a GaAs channel with an amorphous B0.7Ga0.3O1.29N0.14 dielectric was studied in r2SCAN (remark: a learned potential made the glass; this method failed its lab check), where its ρ (insulator) equals 2.538 g cm⁻³ and its insulator ε_∞ equals 2.407. Within r2SCAN, a GaN channel with an amorphous Si0.7Sr0.3O1.24N0.31 dielectric (remark: a learned potential made the glass) is found to have a ρ (insulator) of 3.085 g cm⁻³ and an insulator ε_∞ of 2.659. a 4H-SiC channel with an amorphous Ti0.1Hf0.9O2 dielectric was studied in r2SCAN (remark: a learned potential made the glass), where its ρ (insulator) equals 8.658 g cm⁻³ and its insulator ε_∞ equals 4.245. Within r2SCAN, a GaN channel with an amorphous Si0.9Ho0.1O1.95 dielectric (remark: a learned potential made the glass) is found to have a ρ (insulator) of 2.855 g cm⁻³ and an insulator ε_∞ of 2.302. Within r2SCAN, a Ge channel with an amorphous SiN0.36O1.45 dielectric (remark: a learned potential made the glass; this method failed its lab check) is found to have a ρ (insulator) of 2.407 g cm⁻³ and an insulator ε_∞ of 2.474. Within r2SCAN, a SiGe3 channel with an amorphous TaN0.24O2.14 dielectric (remark: a learned potential made the glass; this method failed its lab check) is found to have a ρ (insulator) of 7.272 g cm⁻³ and an insulator ε_∞ of 4.329. amorphous Si2Y2O7 on InP was studied in r2SCAN (remark: a learned potential made the glass; this method failed its lab check), where its ρ (insulator) equals 3.715 g cm⁻³ and its insulator ε_∞ equals 2.924. a Si channel with an amorphous Ta0.6Al0.4O2.1 dielectric was studied in r2SCAN (remark: a learned potential made the glass; this method failed its lab check), where its ρ (insulator) equals 5.587 g cm⁻³ and its insulator ε_∞ equals 3.299. amorphous Si0.7Ti0.3O2 on InP was studied in r2SCAN (remark: a learned potential made the glass; this method failed its lab check), where its ρ (insulator) equals 2.359 g cm⁻³ and its insulator ε_∞ equals 2.533. amorphous Y0.6Ta0.4O1.9 on GaN was studied in r2SCAN (remark: a learned potential made the glass), where its ρ (insulator) equals 6.289 g cm⁻³ and its insulator ε_∞ equals 3.871. Within r2SCAN, a GaN channel with an amorphous SiO2 dielectric (remark: a learned potential made the glass) is found to have a ρ (insulator) of 2.308 g cm⁻³ and an insulator ε_∞ of 2.179. Within r2SCAN, a SiGe3 channel with an amorphous Hf0.8Al0.2O1.9 dielectric (remark: a learned potential made the glass; this method failed its lab check) is found to have a ρ (insulator) of 7.823 g cm⁻³ and an insulator ε_∞ of 3.777. amorphous Ge0.8Sc0.2O1.9 on 4H-SiC was studied in r2SCAN (remark: a learned potential made the glass), where its ρ (insulator) equals 3.563 g cm⁻³ and its insulator ε_∞ equals 2.788. Within r2SCAN, a GaN channel with an amorphous Lu0.8B0.2O1.5 dielectric (remark: a learned potential made the glass) is found to have a ρ (insulator) of 8.402 g cm⁻³ and an insulator ε_∞ of 3.469. Within r2SCAN, a GaAs channel with an amorphous Ga0.8Al0.2O1.5 dielectric (remark: a learned potential made the glass; this method failed its lab check) is found to have a ρ (insulator) of 4.537 g cm⁻³ and an insulator ε_∞ of 3.220. Within r2SCAN, amorphous Ta1O2.14N0.24 on monolayer MoS2 (remark: a learned potential made the glass; this method failed its lab check) is found to have a ρ (insulator) of 7.272 g cm⁻³ and an insulator ε_∞ of 4.329. amorphous Ge0.7Si0.3O2 on 4H-SiC was studied in r2SCAN (remark: a learned potential made the glass), where its ρ (insulator) equals 3.104 g cm⁻³ and its insulator ε_∞ equals 2.358. Within r2SCAN, amorphous BeGeO3 on GaN (remark: a learned potential made the glass) is found to have a ρ (insulator) of 3.302 g cm⁻³ and an insulator ε_∞ of 2.609. Within r2SCAN, a Si channel with an amorphous Ta0.8Zr0.2O2.4 dielectric (remark: a learned potential made the glass; this method failed its lab check) is found to have a ρ (insulator) of 6.543 g cm⁻³ and an insulator ε_∞ of 3.998. a Si channel with an amorphous Ti0.3Zr0.7O2 dielectric was studied in r2SCAN (remark: a learned potential made the glass; this method failed its lab check), where its ρ (insulator) equals 4.862 g cm⁻³ and its insulator ε_∞ equals 4.776. a 4H-SiC channel with an amorphous Y0.7Nb0.3O1.8 dielectric was studied in r2SCAN (remark: a learned potential made the glass), where its ρ (insulator) equals 4.905 g cm⁻³ and its insulator ε_∞ equals 4.041. Within r2SCAN, a GaN channel with an amorphous Ta0.9Y0.1O2.4 dielectric (remark: a learned potential made the glass) is found to have a ρ (insulator) of 6.739 g cm⁻³ and an insulator ε_∞ of 3.886.